Computed values

Compound  Symmetry  Theory  Calculated energy band gap [eV]  lab value
SiSe$_{2}$  I-4  HSE06  3.55  SiSe2 (phase not stated): band gap 2.4 eV